[PBEsol ΔSCF on r2SCAN+rVV10 geometries] bare Ag(111), Ti atom (in Cl3Ti; bonded to 3 Cl, and to 3 Ag of the surface) of the adsorbed product of the step TiCl4 → TiCl3* + Cl*, coverage 0.87 per nm² (remark: its lab check passed, but had no case like this; its calibration, in a metal, may not carry over; the product may have lower forms; less sure for a transition metal in a compound): BE(Ti 2p3/2) relative to the Fermi edge with single-line experimental calibration = 455.23 eV
[RPBE ΔSCF on r2SCAN+rVV10 geometries] pristine (001) facet of C54-type TiSi2, surface Ti atom (bonded to 8 Si, and to I of the adsorbate; level with the adsorbate-free surface's top heavy atom; one of 2 alike) beside intact adsorbed TiI4, adsorbed at an areal density of 0.64/nm² (remark: its lab check passed, but had no case like this; the thin slab distorts; the surface is metastable, as it has a lower form; partly dissociated, with a bond stretched by over 18%; its calibration, in a metal, may not carry over): BE(Ti 2p3/2) relative to the Fermi edge with single-line experimental calibration = 453.97 eV
[RPBE ΔSCF on r2SCAN+rVV10 geometries] pristine Ti(0001), surface Ti atom (bonded to 9 Ti, and to 2 Cl and Mo of the adsorbate; level with the adsorbate-free surface's top heavy atom; one of 2 alike) beside the adsorbed product of the step MoCl5 → MoCl4* + Cl*, adsorbed at an areal density of 0.84/nm² (remark: its lab check passed, but had no case like this; the product may have lower forms): BE(Ti 2p3/2) relative to the Fermi edge with single-line experimental calibration = 453.66 eV, Ti 2p3/2 BE shift from the substrate signal = -0.07 eV
[PBEsol ΔSCF on r2SCAN+rVV10 geometries] amorphous InGaZnO4 with 6.9 OH per nm², Ti atom (in C6H15O3Ti; bonded to 3 O, and to 2 O of the surface) of the adsorbed product of the step O-Ti(OiPr)3* + H2O → O-Ti(OH)(OiPr)2* + iPrOH (earlier: Ti(OiPr)4 binds at O-H and loses OiPr as iPrOH), coverage 0.86 per nm² (remark: its lab check passed, but had no case like this; one small patch, and a learned potential made the glass; the surface is metastable, as it has a lower form; its calibration, in a metal, may not carry over; the product may have lower forms; less sure for a transition metal in a compound): Ti 2p3/2 core-level binding energy (CLBE, from the surface's pre-adsorption vacuum level, aligned to one measured peak) = 461.82 eV
[HSE06 ΔSCF on r2SCAN+rVV10 geometries] bare Si0.5Ge0.5(100), with buckled dimers (p(2×2)), Ti atom (in Cl3Ti; bonded to 3 Cl, and to 2 Ge and 2 Si of the surface) of reacted TiCl4 (split into Cl3Ti (on Ge and Si) and Cl (on Si)), coverage 0.82 per nm² (remark: its lab check passed, but had no case like this; one random arrangement of the alloy; its calibration, in a metal, may not carry over; other products may be lower; less sure, as electrons probably drifted into a level that the hole pulls down; less sure for a transition metal in a compound): Ti 2p3/2 core-level binding energy (CLBE, from the surface's pre-adsorption vacuum level, aligned to one measured peak) = 460.52 eV
[PBEsol ΔSCF on r2SCAN+rVV10 geometries] hydroxylated anatase TiO2(001), with 4.7 terminal OH per nm², surface Ti atom (bonded to 5 O, and to O of the adsorbate; 1.3 Å below the adsorbate-free surface's top heavy atom) beside the adsorbed product of the step O-TiI3* + H2O → O-TiI2(OH)* + HI (earlier: TiI4 binds at O-H and loses I as HI), coverage 0.78 per nm² (remark: its lab check passed, but had no case like this; the real surface's full reconstruction is left out; its calibration, in a metal, may not carry over; the product may have lower forms; less sure, as electrons probably drifted into a level that the hole pulls down; less sure for a transition metal in a compound): Ti 2p3/2 core-level binding energy (CLBE, from the surface's pre-adsorption vacuum level, aligned to one measured peak) = 462.86 eV